DFT results

PBEsol predicts that amorphous Ru36Mo54N10 (a-Ru36Mo54N10) (quenched from the melt) (remark: a learned potential made the glass) has a typical nearest-neighbor distance rNN among N atoms of 3.15 Å, a typical N-to-nearest-Ru distance of 2.21 Å, a typical N-to-nearest-Mo distance of 2.02 Å, a typical nearest-neighbor distance rNN among Ru atoms of 2.59 Å, a typical Ru-to-nearest-Mo distance of 2.54 Å and a typical nearest-neighbor distance rNN among Mo atoms of 2.61 Å.

PBEsol gives amorphous Ru36Al54N10 (a-Ru36Al54N10) (quenched from the melt) (remark: a learned potential made the glass) a typical nearest-neighbor distance rNN among N atoms of 2.81 Å, a typical N-to-nearest-Ru distance of 2.35 Å, a typical N-to-nearest-Al distance of 1.88 Å, a typical nearest-neighbor distance rNN among Ru atoms of 2.76 Å, a typical Ru-to-nearest-Al distance of 2.45 Å and a typical nearest-neighbor distance rNN among Al atoms of 2.66 Å.